Calculated properties

According to r2SCAN meta-GGA, the 11 O atoms (those within 4 Å of the defect) at an O vacancy (charge 0; the missing O was bonded to 2 In and 1 Ga; nearest metals In at 1.5 Å, Ga at 1.9 Å, Zn at 3.0 Å, In at 3.1 Å and Ga at 3.4 Å) in amorphous InGaZnO4 with a low mass density of 4.75 g cm⁻³ (remark: not checked against measurements; a learned potential made the glass; includes a lasting rearrangement of the glass) has a mean O 1s binding energy shift in the initial-state approximation, relative to the same atoms without the defect of -0.30 eV.